compound, space group, system, method, remark, specific surface energy [J m-2]
(10-11) Bi2Rh3Y surface, P6/mmm, -, r2SCAN+rVV10, -, 0.6
(001) AlMn6Si surface, P4/mmm, -, DFT-r2SCAN, -, 2.1
(110) ZnSiSbAs surface, Cc, -, DFT-r2SCAN, may be polar, 0.8
(213) Ir2VTaGe2 surface, I-42d, -, DFT-r2SCAN, may be polar, 2.4
(111) CuLi2Sb surface, F-43m, -, DFT-r2SCAN, -, 0.6
(321) Ru4Hf3Er surface, Im-3m, -, DFT-r2SCAN, -, 2.5
(11-20) ordered Co2Sn3Te1.5S1.5 surface, R-3, treated as non-magnetic, DFT-r2SCAN, may be polar, 0.9
(10-11) ordered AgMg2.5Cd1.5I9 surface, P321, -, r2SCAN+rVV10, perhaps lowered by a distortion, 0.2
FeIrSb5Te, C2/m, "(010) surface, no spin", DFT-r2SCAN, may be polar, 0.9
(0001) Ga4HgP4Se surface, R3m, -, DFT-r2SCAN, -, 0.8
(10-11) Nb2Ta5 surface, P6/mmm, -, DFT-r2SCAN, -, 2.4
(10-19) SnTiCdS4Cl2 surface, P3m1, -, r2SCAN+rVV10, -, 0.3
RuIr4Te6Se4, C2/m, (201) surface, r2SCAN+rVV10, may be polar, 0.9
(10-1) Sn5AlYCa2Sr3O18 surface, P21/m, -, DFT-r2SCAN, -, 1.1
(11-1) W3Ta2Si10 surface, C2/m, -, DFT-r2SCAN, -, 2.3
(111) Sr3SiO5 surface, P4/ncc, -, DFT-r2SCAN, -, 1.1